| Formula | System | Functional | Remark | Result |
|---|---|---|---|---|
| α-cristobalite SiO2(101) with 4.9 single silanols per nm² | O atom (in Cl2HHfO; bonded to H and Hf; accepting an H bond from O) of the adsorbed product of the step O-HfCl3* + H2O → O-HfCl2(OH)* + HCl (earlier: HfCl4 binds at O-H and loses Cl as HCl), coverage 0.61 per nm² | r2SCAN on r2SCAN+rVV10 geometries | the product may have lower forms | Q_Bader of O (ground state) -1.28 e; Bader atomic charge q(O) in the core-hole final state, hole charge counted -0.77 e; adsorbate's uptake of Bader electrons in response to core ionisation (overstates the charge transfer) 0.16 |
| sapphire (Al₂O₃) | N_O defect, q = +3 | r²SCAN | - | 2-atom average of the O net atomic charge (Bader) at 2.7 Å from the defect center -1.67 e; O Bader charge (one atom, 2.8 Å from the defect center) -1.68 e; 2-atom average of the O net atomic charge (Bader) at 2.9 Å from the defect center -1.67 e; Al Bader charge (one atom, 3.1 Å from the defect center) 2.51 e; O Bader charge (one atom, 3.2 Å from the defect center) -1.67 e |
| aminated m-HfO₂(001) with 3.8 bridging NH₂/nm² and 3.8 bridging OH/nm² | surface O atom (bonded to H and 2 Hf, and to Hf of the adsorbate; donating an H bond to O; 0.9 Å below the adsorbate-free surface's top heavy atom) beside the adsorbed product of the step N-H* + Hf(NMe2)4 → N-Hf(NMe2)3* + HNMe2, surface coverage 0.95 nm⁻² | r2SCAN on r2SCAN+rVV10 geometries | the surface is metastable, as it has a lower form; the product may have lower forms | Q_Bader of O (ground state) -1.38 e; Bader atomic charge q(O) in the core-hole final state, hole charge counted -0.88 e |